DFT results

Within r2SCAN, the (211) surface of Ti4Cd2N (space group Fd-3m) is found to have a surface energy σ of 1.3 J/m2.
marcasite-type RuSb₂ (110) was studied in r2SCAN, where its surface energy σ equals 1.3 J/m2.